Calculated properties

When kagome Fe3Sn2 (at 300 K) is calculated with r²SCAN, the frequency below which phonons contribute 50% of κL is 61 cm⁻¹ and the frequency below which phonons contribute 90% of κL is 194 cm⁻¹.

When 3R-silver gallium oxide (at 300 K) is calculated with r²SCAN, the frequency below which phonons contribute 50% of κL is 94 cm⁻¹ and the frequency below which phonons contribute 90% of κL is 225 cm⁻¹.

We ran r2SCAN+U on LiMn4O8 in P212121 (at 300 K) and found that its frequency below which phonons contribute 50% of κL is 71 cm⁻¹ and its frequency below which phonons contribute 90% of κL is 129 cm⁻¹.

When wurtzite beryllium sulphide in P6_3mc (at 300 K) is calculated with r²SCAN, the frequency below which phonons contribute 50% of κL is 147 cm⁻¹ and the frequency below which phonons contribute 90% of κL is 261 cm⁻¹.

We ran r2SCAN+rVV10 on Bi1 S3 Y1 in P2_1/m (at 600 K) and found that its frequency below which phonons contribute 50% of κL is 34 cm⁻¹ and its frequency below which phonons contribute 90% of κL is 98 cm⁻¹.

When In2 Ni1 O6 Sn1 in R3 (at 300 K) is calculated with r2SCAN+U, the frequency below which phonons contribute 50% of κL is 60 cm⁻¹ and the frequency below which phonons contribute 90% of κL is 149 cm⁻¹.

When Mg2 Mo1 N4 Sr1 in Pmn2_1 (at 300 K) is calculated with r²SCAN, the frequency below which phonons contribute 50% of κL is 52 cm⁻¹ and the frequency below which phonons contribute 90% of κL is 190 cm⁻¹.

When HfTaMoO6 in P-31c (at 300 K) is calculated with r2SCAN+U, the frequency below which phonons contribute 50% of κL is 54 cm⁻¹ and the frequency below which phonons contribute 90% of κL is 196 cm⁻¹.

When aluminum monoxycarbide in Pna2_1 (at 600 K) is calculated with r²SCAN, the frequency below which phonons contribute 50% of κL is 155 cm⁻¹ and the frequency below which phonons contribute 90% of κL is 347 cm⁻¹.

When As4 Ca3 Cu2 Mg2 in P-3m1 (at 600 K) is calculated with r²SCAN, the frequency below which phonons contribute 50% of κL is 66 cm⁻¹ and the frequency below which phonons contribute 90% of κL is 130 cm⁻¹.

When Se2 Si1 Sr2 Te2 in P2_1/m (at 300 K) is calculated with r2SCAN+rVV10, the frequency below which phonons contribute 50% of κL is 36 cm⁻¹ and the frequency below which phonons contribute 90% of κL is 134 cm⁻¹.

We ran r²SCAN on ordered ZnSe0.8S0.2 in R3m (at 300 K) and found that its frequency below which phonons contribute 50% of κL is 41 cm⁻¹ and its frequency below which phonons contribute 90% of κL is 89 cm⁻¹.